Simulation summary

ωB97M-V//r2SCAN+rVV10 gives the reaction O-H* + SiH3(NiPr2) → O-SiH3* + HNiPr2 (first ligand exchange) on α-quartz SiO₂(0001) with 9.7 geminal silanols per nm² (1.44 nm² surface cell) (remark: r2SCAN+rVV10 missed its lab check on barriers; the saddle covers only part of the step) an activation barrier from the adsorbed state of 0.23 eV, a ΔE‡ measured from the infinitely separated reactants of -0.43 eV, an Ea,rev (from adsorbed products) of 0.59 eV and an overall reaction barrier, maximum energy rise from any state to a subsequent state, including product desorption of 0.42 eV.